Computed values

GGA-PBEsol run on trigonal Na2SrSe2 (P-3m1), +1% (11-20) biaxial strain finished: volume = 27 Å³/atom